We ran PBEsol+U+SOC on SmIr3B in Pm-3m (-1.5% biaxial strain in the (001) plane) and found that its mean density of states in a window of roughly ±0.2 eV centred on EF is 0.506 states/eV per atom, its maximum atom-resolved spin moment is 4.919 μ_B and its largest orbital moment magnitude on any atom is 1.943 μ_B.